Calculated properties

At the DFT-HSE06 level, CsCl-type RhAl (uniaxial strain ε = -2% along [110]) shows an electronic DOS in a window of about ±0.2 eV centered on the Fermi energy of 0.174 states/eV per atom, an average v$_{F}$ of 7.857 10⁵ m/s, a strain energy of 5.046 meV atom⁻¹ and a uniaxial stress (tension positive) of -6.383 GPa.
According to r2SCAN+D4, CsK$_{4}$Cl$_{5}$ (Immm) has an effective mass of electrons of 0.45 mₑ.